Calculated properties

crystal; space group; method; average volume per atom [Å3/atom]
PdBe4Cd; F-43m; r²SCAN; 10.8
Sr3Cu2S2F4; R-3m; r²SCAN; 17.3
LaBeGa; P-6m2; LDA; 20.2
Lu2CdTe4; Fd-3m; r2SCAN+rVV10; 33.7